1. Ta2Se5 (space group C2/m, No. 12): SCAN (remark: doubtful: it includes the strain energy of another functional's geometry) heat of formation -0.58 eV/atom
2. Ba2TiSnO6 (space group P4/mmm, No. 123): GGA-PBE heat of formation -2.66 eV/atom
3. InPbTe2 (space group R-3m, No. 166), substitutional zinc impurity at the indium site (Zn(In)), substituted fraction x = 1/7: GGA-PBE (remark: doubtful) density of states N(E) averaged over approximately EF ± 0.4 eV 0.395 states/eV per atom
4. half-Heusler ScNiSb (space group F-43m), neutral Sb-on-Sc antisite, 48-atom cell, from the pure elements: GGA-PBE (remark: doubtful: it includes the strain energy of another functional's geometry) formation energy 3.52 eV
5. ordered Hf0.5Zr0.5C (space group R-3m, No. 166), substitutional boron impurity at the carbon site (B(C)), substituted fraction x = 1/14: AM05 (remark: doubtful: it includes the strain energy of another functional's geometry) substitution energy 1.07 eV
6. Sb4Se3Te2S (space group Pm, No. 6): PBE+D3(BJ) bulk modulus B0 37 GPa
7. ordered Hg0.4Zn0.6S (space group Cm, No. 8), substitutional nitrogen impurity at the sulfur site (N(S)) (site 2 of 5), substituted fraction x = 1/15: GGA-PBE calculated widest band gap in the vicinity of the Fermi level 0.642 eV, calculated E_LUMO − E_HOMO 0.000 eV
8. monoclinic GaAlO3, (1 0 0) surface, 17.9 Å thick film: GGA-PBEsol EA 4.12 eV
9. Ga4Sb3Bi (space group P-4m2, No. 115), substitutional sulfur impurity at the antimony site (S(Sb)) (site 2 of 2), substituted fraction x = 1/12: PET-MAD-S 1.6 (machine-learned potential) substitution energy 0.01 eV
10. ordered WSe1.5Te0.5 (space group C2/m, No. 12), two-dimensional (2D) nanosheet, 2-layer: vdW-DF-cx harmonic average of the effective mass of holes over crystal directions 1.044 m₀
11. Nb2S5 (space group C2), (100) surface, 7.8 Å film: HSE06+D3(BJ) calculated Eg^dir 1.842 eV
12. PbZnSSe (space group P3m1): MACE-MPA-0+D3(BJ) (machine-learned potential) shear modulus (VRH average) 8.84 GPa, isotropic Young's modulus in the Voigt–Reuss–Hill (VRH) scheme 23.16 GPa, stiffness matrix element C11 50.23 GPa, stiffness matrix element C12 24.79 GPa, stiffness matrix element C13 1.82 GPa, stiffness matrix element C33 35.65 GPa
13. AuInTe2 (space group R3m, No. 160), substitutional arsenic impurity at the tellurium site (As(Te)) (next to 3 Au and 1 In), substituted fraction x = 1/14: r²SCAN cell length a 4.538 Å, c lattice constant 22.64 Å, average distance from the impurity site to the 4 nearest atoms 2.473 Å, atomic volume change ΔΩ/Ω0 -1.057 %
14. Sc2AlIn3N6 (space group C2/m, No. 12): GGA-PBE calculated Eg^dir 2.686 eV
15. rock-salt ZnO, (0 0 1) surface, 6.4 Å thick film: rigid-ion Morse (force field) surface energy 1.01 J m⁻²
16. W3GeSi5 (space group Fmm2), (010) surface, 20.7 Å film: GGA-PBEsol calculated band gap Eg 0.00 eV